DFT results

- dissociation of adsorbed MoBr4 into adsorbed MoBr3 and Br on N-precovered Mo(110) (8.0 N atoms per nm²), simulation cell of 1.12 nm² in the surface plane: RPBE//rev-vdW-DF2 (remark: the saddle has no imaginary mode on a rigid slab; the layer rearranges into a higher form than its reference, and a lower one may exist; the clean surface's value is doubtful) difference in gas-referenced transition-state energy between the covered and clean surfaces (covered − clean) 3.58 eV
- amorphous In-Ga-Zn oxide (In:Ga:Zn = 5:1:6), O atom (neighbours Zn at 2.00 Å (which has 3 O), In at 2.11 Å (5 O), Zn at 2.17 Å (5 O), In at 2.31 Å (6 O); 2.94 Å from the defect) at an O vacancy (charge +1; the missing O was bonded to 4 Zn; nearest metals Zn at 1.8 Å, Zn at 1.8 Å, Zn at 1.9 Å, Zn at 2.1 Å and Ga at 3.4 Å): r²SCAN (remark: not checked against measurements; a learned potential made the glass; it may ionize in a larger cell; this form is never the stable one in HSE06) oxygen-17 isotropic hyperfine coupling (HFC) -39.5 MHz, oxygen-17 principal hyperfine parameter A of smallest magnitude -32.3 MHz, ¹⁷O hyperfine coupling A_yy (intermediate-magnitude principal value) -32.6 MHz, ¹⁷O hyperfine principal value (largest in magnitude) -53.5 MHz
- amorphous InGaZnO_x (In/Ga/Zn molar ratio 4/2/3), Ga atom (neighbours O at 1.87, 1.89, 1.93 and 1.94 Å; H at 1.81 Å; nearest metal In at 3.02 Å; 1.81 Å from the defect) at interstitial H (charge -1; as H on metal; nearest metals Ga at 1.8 Å, In at 1.8 Å, Zn at 2.5 Å, In at 2.8 Å and Ga at 2.8 Å): LAK on r²SCAN geometries (remark: such values missed their lab check; a learned potential made the glass; usually not the lowest form at this charge) gallium-71 quadrupolar coupling C_Q -12.1 MHz, quadrupolar asymmetry 0.39
- isolated neutral Pd–Ir diatomic system, positive sign corresponds to δ+ on Ir, lowest electronic state obtained: scalar-relativistic r²SCAN electric dipole moment μ(r = 1.5 Å) 0.17 D, electric dipole moment μ(r = 1.6 Å) -0.06 D, electric dipole moment μ(r = 1.8 Å) -0.98 D, electric dipole moment μ(r = 2 Å) -1.60 D, electric dipole moment μ(r = 2.2 Å) -1.20 D
- ZrO2 (polar orthorhombic Pca2₁) doped with Y on 6.25% of the cation sublattice and charge-balanced by vacancies on 1.56% of O sites, (111) layer under equibiaxial strain of +1%, one Zr30Y2O63 special quasi-random cell, domain-wall-free switching through Pbcm with oxygen displaced across the cation layers: GGA-PBEsol (remark: the same calculation in r2SCAN+rVV10 missed its lab check; real films switch at far lower fields) intrinsic coercive field from the maximum slope of the switching path, forward 16.7 MV/cm, intrinsic coercive field for backward switching, from the steepest slope of the energy path 15.5 MV/cm
- gaseous W(OH)6: PBE0-D3(BJ) shortest center-to-ligand W-O distance 1.879 Å, largest W-O separation between central W and a ligand O 1.932 Å, intrinsic atomic orbital charge on the central W 2.12 e, Q_Bader of the central W 3.26 e
- oxidative attack of CH3C(O)OOH on the Si–H bond of the SiGeSn model cluster Si(SiH3)(SnH3)(OH)-H in aqueous solution, 3 extra explicit H2O, [etchant] = 1 M, one-step oxidation, not the lowest path found: r²SCAN-D4/SMD//B3LYP-D4 (remark: this method missed its lab check) Gibbs free energy of activation ΔG‡ at 25 °C for the greatest climb from the reactants or any previously reached minimum 62.7 kJ mol⁻¹
- gaseous SnMe2(iPr), name: isopropyldimethyltin: binary-encounter-Bethe (BEB) theory on Hartree-Fock orbitals with an ωB97M-V threshold (remark: not checked against measurements) total electron-impact ionization cross section at 50 eV 17.9 Å², total electron-impact ionization cross section at 70 eV 18.5 Å², total electron-impact ionization cross section at 100 eV 17.7 Å², total electron-impact ionization cross section at 200 eV 13.6 Å², total electron-impact ionization cross section at 500 eV 7.77 Å², total electron-impact ionization cross section at 1000 eV 4.66 Å²
- Si-terminated hexagonal MoSi2(10-11) with adsorbed SiClOH: rev-vdW-DF2 (remark: this method missed its lab check) reaction energy of formation from gaseous H2O, SiH4, HCl and H2 -2.69 eV
- bare W(100) slab, one impact of a neutral 15 eV He atom, incident along the normal, on a line that passes 1.18 Å from W at the top and 1.79 Å from W at the top, slab at 0 K: r²SCAN molecular dynamics (remark: not checked against measurements; one trajectory, not a mean) kinetic energy retained by the reflected helium 13.61 eV, retained energy fraction of reflected He 90.7 %, He reflection angle (from the surface normal) 26 deg, angle through which the reflected He projectile is deflected from its original direction 154 deg
- Cu in place of one Al atom 5.8 Å below the Al-terminated RuAl(100) surface: rev-vdW-DF2 perpendicular height of copper measured from the outermost atoms of the clean surface -5.80 Å, distance of Cu from the ideal lattice position 0.00 Å, shortest Cu–Ru distance 2.57 Å, shortest Cu–Al distance 2.96 Å, Cu Bader charge 0.05 e, largest shift in a host atom's position 0.03 Å
- hexagonal Os (P6_3/mmc), substrate-free layer, 0.86 nm thick, parallel to the (0001) plane, 4-atomic-layer-thick film: PBEsol on rescaled r²SCAN geometries (remark: this method missed its lab check on elements' work functions) work function 5.43 eV
- AlMe2Cl adsorbed on bare anatase TiO2(001), coverage 0.78 per nm², reacted: split into AlCH3Cl (on O and Ti) and CH3 (on Ti), 1 Al-C bond opened: ωB97M-V//r²SCAN+rVV10 (remark: not checked against measurements; the real surface's reconstruction is left out; counts from the monomer, though the vapour can be largely dimers; other products may be lower) reactive chemisorption energy, gas-phase reference (negative = exothermic) -4.12 eV
- Si(nPr)(OMe)3 adsorbed on hydroxylated monoclinic ZrO2(-111), with 4.5 bridging OH per nm², not dissociated, surface concentration 0.75E14 cm-2: HSE06-D3//r²SCAN+rVV10 (remark: not checked against measurements; a bond of the surface opens) E_ad (negative values indicate attraction to the surface) -2.39 eV
- gaseous MgI2⁺, doublet, cation of: magnesium diiodide: ωB97X-D3(BJ) distance from central Mg to ligand I 2.542 Å, bond angle ∠(I–Mg–I) 82 deg
- monoclinic HfO2 (P2_1/c), point defect S_i, in the energetically most favorable arrangement on its migration route: HSE (remark: a rival form or path lies close; not checked against measurements) relaxation volume in charge state +2 with the Fermi level at the valence band maximum 10.0 Å^3, V_rel (q = +2, E_F = CBM) 10.1 Å^3
- hydroxylated α-Al2O3(0001) with 15.3 bridging OH/nm², reaction O-H* + HfI4 → O-HfI3* + HI (first ligand exchange), 1.37 nm² slab cell: rev-vdW-DF2//r²SCAN+rVV10 (remark: r2SCAN+rVV10 missed its lab check on barriers; a lower path may exist; a more strongly bound state lies off this path) E_a (relative to the adsorbed state) 1.05 eV
- (001) face of bare monoclinic WO3, ordered monolayer of the sulfonic acid C8H18O3S (R-SO3H → RSO3* + H*, R = octyl, H* on a surface anion), molecular coverage 1.84 nm⁻², 1 per periodic cell: rev-vdW-DF2 (remark: this kind of calculation missed its lab check; such changes were mostly too negative; protons moved, so the layer isn't quite the equation's product) change in work function after coating, taken as the vacuum-level step with band bending neglected -0.75 eV
- Si0.75Ge0.25(001)-(2×1) with H background coverage around the reaction site, fully strained to Si (−1.0%), reaction Si2H6(g) → SiH3* + SiH3* (dissociative adsorption) at the two atoms of one dimer (bare Ge and bare Ge), 2.36 nm² slab cell: r²SCAN+rVV10 (remark: not checked against measurements; one random arrangement of the alloy) pre-reaction adsorption energy, negative when bound -0.43 eV, energy of the product relative to the separated reactants -2.22 eV
- ScRhGe (P-62m), r2SCAN structure: HSE (ρ₀λ)_a, constant mean free path 136 ×10⁻¹⁶ Ω m², resistivity–mean free path product for transport along c, constant-λ approximation 6.95 ×10⁻¹⁶ Ω m², resistivity-mean free path product ρλ in the constant-λ approximation (from the orientationally averaged conductivity) 18.9 ×10⁻¹⁶ Ω m²
- InP (F-43m) with Si on 1.56% of the P sites (3.1×10²⁰ cm⁻³), periodic array of neutral dopants, at the undoped r2SCAN+rVV10 lattice, no spin-orbit coupling: TASK on r²SCAN geometries (remark: not checked against measurements) Fermi level penetration into the valence band (rigid bands of the pure host, same hole density) 0.116 eV, density of states at the Fermi energy for a rigid-band model of the pristine host with equal hole density 4e+21 per eV per cm³
- SiClOC(CH3)(CHC(CH3)(O))* → acac* + SiCl* on Ni/Si-terminated NiSi(111), acac: acetylacetonate: RPBE//rev-vdW-DF2 (remark: the barrier may be too low, as DFT didn't follow the whole path) activation energy from the adsorbed reactant 0.40 eV
- AlN with dual cation substitution by Zn (16.7%) and Ta (8.33%) in the layered-hexagonal (h-BN-type) phase, layers held planar, fully relaxed, single Al36Zn8Ta4N48 SQS: r²SCAN (remark: not checked against measurements) a-axis lattice parameter 3.348 Å, c-axis lattice constant 4.255 Å
- F adatom on clean GaAs(110), θ = 0.74 nm⁻²: HSE06-D3//r²SCAN+rVV10 (remark: the same calculation in r2SCAN+rVV10 missed its lab check) E_ad (negative values indicate attraction to the surface) -3.53 eV, adsorption energy relative to ½ F2 -2.76 eV
- β-phase Si3N4 (0001) surface with areal densities of 6.0 NH2/nm² and 6.0 NH/nm², cell's unreacted N-H bonds (11, held in place) around the step N-H* + MoF6 → N-MoF5* + HF, lateral cell size 1.5 nm²: PBEsol Born charges (remark: not checked against measurements; rough, from few k-points) total infrared stretching intensity before the reaction step, polarised perpendicular to the surface 155 km/mol
- aqueous Si–O cleavage reaction between F⁻ and Si(OH)3-OGe(OH)3 (a molecular model of the oxide of SiGe), 3 extra explicit H2O, [etchant] = 1 M, associative pathway: B3LYP-D4/C-PCM (remark: this method missed its lab check) ΔG at 25 °C from the lower to the upper of the two points defining the ωB97M-V barrier 52.2 kJ mol⁻¹
- bare ruthenium(0001), reaction Ru(chd)(CO)3 → Ru(chd)(CO)2* + CO* (Ru(chd)(CO)3 = tricarbonyl(1,3-cyclohexadiene)ruthenium) at a full inhibitor layer of butanethiol (bound by BuSH → C4H9S* + ½ H2; 5.7 per nm²), less one molecule per cell,, 10 Pa gas pressure, 1.57 nm² cell: transition-state theory on r²SCAN+rVV10 (remark: not checked against measurements; from a constrained structure, not a true saddle; other bonds change too; the inhibitors move aside, over an unknown barrier; the top may be a constrained point on the way into the layer; with estimated vibrations) log10 of the net rate per site in s⁻¹ at 150 °C, for this reaction in the absence of competing ones -13.5, log10 of the net rate per site in s⁻¹ at 250 °C, for this reaction in the absence of competing ones -11.6, log10 of the net rate per site in s⁻¹ at 350 °C, for this reaction in the absence of competing ones -10.3
- amorphous In-Zn oxide (In:Zn = 1:2), In atom (neighbours O at 2.09, 2.15, 2.20, 2.25, 2.33 and 2.35 Å; nearest metal Zn at 3.20 Å; 3.96 Å from the defect) at interstitial H (charge 0; as H on metal; nearest metals Zn at 1.8 Å, Zn at 2.0 Å, In at 2.2 Å, Zn at 3.1 Å and Zn at 3.1 Å): LAK on r²SCAN geometries (remark: a learned potential made the glass; the structure isn't a minimum in HSE06; the isotropic part lacks core polarization; this form is never the stable one in HSE06) ¹¹⁵In hyperfine tensor average (A_xx + A_yy + A_zz)/3 -40.8 MHz, principal ¹¹⁵In hyperfine coupling constant of least magnitude -40.4 MHz, ¹¹⁵In hyperfine coupling tensor principal component (intermediate in magnitude) -40.6 MHz, principal ¹¹⁵In hyperfine coupling constant of greatest magnitude -41.4 MHz
- gas-phase dissociative electron attachment e⁻ + AlMe3(CO) → AlMe2(CO)⁻ + CH3: r²SCAN-D4//ωB97X-D3(BJ) (remark: not checked against measurements) reaction threshold energy from thermochemistry at 0 K 1.97 eV
- bare TiN(100), reaction Hthd → thd* + H* (by O-H scission, with the H going to the surface's N; Hthd = 2,2,6,6-tetramethyl-3,5-heptanedione (enol)), 1.78 nm² cell: optB88-vdW//r²SCAN+rVV10 (remark: r2SCAN+rVV10 missed its lab check on barriers; a structure isn't fully relaxed; the path was followed in a higher electronic state) activation energy E_a referenced to the adsorbed state 0.92 eV, E_TS relative to the separated reactants -1.24 eV
- a-InGaZnO4 (low density, 5.24 g/cc), Ga atom (with a share of the trapped electrons; neighbours O at 1.86, 1.89 and 1.91 Å; nearest metal Ga at 2.57 Å; 1.57 Å from the defect) at an O vacancy (charge 0; the missing O was bonded to 2 Ga and 1 Zn; nearest metals Ga at 1.4 Å, Ga at 1.6 Å, Zn at 2.2 Å, Ga at 3.3 Å and In at 3.3 Å): r²SCAN ΔSCF (remark: not checked against measurements; a learned potential made the glass) E_B(Ga 2p) − ⟨E_B(Ga 2p, defect-free film)⟩ -0.43 eV
- ZrO2 (polar orthorhombic Pca2₁) doped with Be on 3.12% of the cation sublattice and charge-balanced by vacancies on 1.56% of O sites, (001) growth plane, +2% biaxial strain, disorder represented by a single quasi-random Zr31BeO63 supercell: r²SCAN (remark: not checked against measurements) a-axis lattice parameter 5.391 Å, b-axis lattice parameter 5.191 Å, c-axis lattice constant 5.040 Å